- CsMnTiBr6 (P312): r2SCAN+U+rVV10 (remark: the magnetic order is undecided) net magnetic moment μ 0.67 μ_B/atom